Formula & Case & Theory & Remark & Result \\
\hline
gaseous AsH2(NEtMe) & name: (ethylmethylamino)arsine & G0W0@ωB97X-D3(BJ)//ωB97X-D3(BJ) & - & binding energy of occupied level 1, counted from the highest, with levels of like energy grouped 8.6 eV; binding energy of occupied level 2, counted from the highest, with levels of like energy grouped 9.8 eV; binding energy of occupied level 3, counted from the highest, with levels of like energy grouped 12.1 eV; binding energy of occupied level 4, counted from the highest, with levels of like energy grouped 12.5 eV; binding energy of occupied level 5, counted from the highest, with levels of like energy grouped 12.7 eV; binding energy of occupied level 6, counted from the highest, with levels of like energy grouped 13.3 eV \\
Ca-doped t-HfO$_2$ (P42/nmc) with 3.12% cation substitution, 1.56% charge-compensating and 3.12% uncompensated O vacancies per O site & stress-free, Hf$_{31}$CaO$_{61}$ SQS supercell, one configuration & DFT-LDA & the same calculation in r2SCAN+rVV10 missed its lab check; the tetragonal cell is distorted, and is tetragonal only on average & energy relative to the polar orthorhombic Pca2_1 phase 40.3 meV per formula unit \\
a-InGaZnO (In:Ga:Zn = 1:1:2) & Zn atom (neighbours O at 1.86, 1.86 and 1.87 Å; nearest metal Zn at 2.93 Å; 2.38 Å from the defect) at an O vacancy (charge +2; the missing O was bonded to 1 Ga and 2 Zn; nearest metals Zn at 2.4 Å, Zn at 2.5 Å, Ga at 3.0 Å, Zn at 3.1 Å and Ga at 3.3 Å) & LAK on r2SCAN geometries & such values missed their lab check; a learned potential made the glass & ⁶⁷Zn quadrupolar coupling constant C_Q 62.3 MHz; η$_Q$ 0.05 \\
beta-gallium(III) oxide & Mo substituting for Ga (MoGa), tetrahedral Ga site, charge +1, 2 unpaired electrons, no free-carrier scattering, 1e20 defects/cm³, axes b < c < a & r2SCAN + T-matrix and Boltzmann transport & this method missed its lab check on dopants that give free carriers; the defect's scattering is probably a little low; leaves out scattering by the defect's spin or reorientation & a-axis phonon thermal conductivity at 300 K 9.80 W/m·K; lattice contribution to the thermal conductivity along [010] at 300 K 16.0 W/m·K; lattice contribution to the thermal conductivity normal to both the a and b axes at 300 K 13.5 W/m·K \\
second intermediate in the aqueous cleavage of the Si-N bond of Si(NHSiH3)2(NH2)-NHSiH3 (a cluster model of silicon nitride) by HF2⁻ with NH4⁺ & 3 further explicit waters, etchant at 1 mol/L, its parts already together, associative path; at this point: adduct & ωB97M-V/SMD//B3LYP-D4 & - & Wiberg index of the scissile Si–N bond to the leaving group 0.56; intrinsic atomic orbital partial charge on the central silicon atom 1.75 e; partial charge on the leaving nitrogen from intrinsic atomic orbital analysis -0.99 e; Wiberg index of the Si–F bond just formed 0.45 \\
indium zinc oxide (amorphous, 1 In per 3 Zn) & O atom (bonded to 1 In and 3 Zn; 3.40 Å from the defect) at an O vacancy with one H 3.2 Å away (charge -1; as H on metal; the missing O was bonded to 4 Zn; the metals nearest to the vacant site are Zn at 1.5 Å, Zn at 1.6 Å, Zn at 2.0 Å, Zn at 2.7 Å and Zn at 3.2 Å) & HSE06 on r2SCAN geometries & such values missed their lab check; a learned potential made the glass; it may ionize in a larger cell; metals trap two of the electrons, and in HSE06 such forms are almost never as stable as charge +1 & electric quadrupole coupling constant C_Q of the O-17 nucleus 4.00 MHz \\
clean monoclinic HfO$_2$(001) surface & Ti atom (bonded to 4 Cl, and to O of the surface) of intact adsorbed TiCl4, areal coverage of 0.95 per square nanometer & r2SCAN ΔSCF on r2SCAN+rVV10 geometries & not checked against measurements; the surface is metastable, as it has a lower form; at best metastable, as a reacted form is lower; less sure for a transition metal in a compound & initial-state contribution to the Ti 2p3/2 core-level shift relative to Ti bonded to 4 Cl in gas-phase TiCl$_4$ -0.05 eV \\
O-precovered Ru(0001) (0.25 ML, hcp sites, 2×2) & C atom (bonded to 2 H, N and C; C-N 1.46 Å, C-C 1.53 Å; one of 5 alike) of intact adsorbed Hf(NEt2)4, areal coverage of 0.57 per square nanometer & PBEsol ΔSCF on r2SCAN+rVV10 geometries & not checked against measurements; a charge-transfer final state, so the main line may lie higher & core-level C 1s binding-energy shift (relative to C bonded to 2 H, N and C in gaseous Hf(NEt2)4, a mean over 8 such atoms, after adding the adsorbate-free surface's work function) 0.09 eV \\